First-principles data

Compound, Symmetry, Functional, Remark, Mean distance from the Hf site to its 6 nearest neighbours [Å]
NbHfSe4, P2/m, r2SCAN+D3(BJ), -, 2.650
ReO3-type HfCaF6, -, HSE06, doubtful: two programs disagree under PBEsol, 1.991
PtHfS2Se2, C2/m, r2SCAN+rVV10, -, 2.615
HfRb2Br4I2, C2/m, PBEsol, -, 2.678
ordered Zr0.5Hf0.5Se2, C2/m, r2SCAN+rVV10, -, 2.670
Ge3HfO8, C2/m, r2SCAN, -, 2.048
ZrHf2TaN4, P2/m, r2SCAN, -, 2.235
Pt3HfS3Se5, Pm, r2SCAN+D3(BJ), -, 2.610